formula, space group, theory, volume [Å³ per atom]
NaNbSSe, P-6m2, hybrid DFT (HSE06), 18.8
C2Nb3O2, R-3m, DFT (r2SCAN), 11.7
Ba4S6Zr, R-3c, DFT (r2SCAN), 28.9
Ni3SbSn2, Immm, DFT (r2SCAN), 17.0
Cu4Pt3Zn, P6_3/mmc, DFT (r2SCAN), 13.4
B2Fe2Ga, Cmcm, DFT (r2SCAN), 9.8
SbTe2, C2/m, r²SCAN+D4, 33.7
Al6BaN9Sc12, P-31m, DFT (r2SCAN), 16.5
Ag2BaSe2, I4/mmm, r²SCAN+rVV10, 24.5
Cs3Na2O18Ti8, Pm, DFT (r2SCAN), 14.4
CaS2Zn, P6_3mc, DFT (r2SCAN), 22.0
B6Sn, P-3m1, DFT (r2SCAN), 11.7